First-principles data

With rev-vdW-DF2, we obtain for BiI3-type erbium iodide (remark: 4f moments left out) a net magnetic moment μ of 0.00 μ_B/atom.